formula	case	theory	remark	quadrupole coupling C_Q of ⁶⁷Zn [MHz]
low-density amorphous structure of InGaZnO4 at 4.75 grams per cubic centimetre	Zn atom (bonded to 4 O at 1.89 to 2.07 Å), quenched, defect-free, sample ID 7	HSE06 on r²SCAN geometries	such values missed their lab check; a learned potential made the glass	24.9